Simulation summary

amorphous Ge8Se61S31 / r²SCAN+rVV10 (remark: a learned potential made the glass) / harmonic heat capacity (100 K) 0.251 J/(g K) / harmonic heat capacity (150 K) 0.304 J/(g K) / harmonic heat capacity (200 K) 0.333 J/(g K) / harmonic heat capacity (250 K) 0.351 J/(g K) / harmonic heat capacity (300 K) 0.361 J/(g K) / harmonic heat capacity (400 K) 0.373 J/(g K)
amorphous Al58Si22Sr20 oxide / r²SCAN+rVV10 (remark: a learned potential made the glass) / harmonic heat capacity (100 K) 0.246 J/(g K) / harmonic heat capacity (150 K) 0.378 J/(g K) / harmonic heat capacity (200 K) 0.488 J/(g K) / harmonic heat capacity (250 K) 0.578 J/(g K) / harmonic heat capacity (300 K) 0.651 J/(g K) / harmonic heat capacity (400 K) 0.755 J/(g K)